Q: What does r2SCAN meta-GGA give for the (11-21)[1-100] symmetric tilt grain boundary in hcp Zr?
A: The minimum Zr-Zr distance is 3.02 Å.